According to r2SCAN, boron monoxide in Immm (remark: with a line 85% as strong at 1349 cm⁻¹) has a dominant Raman peak frequency for shifts greater than 50 cm⁻¹ of 139 cm-1.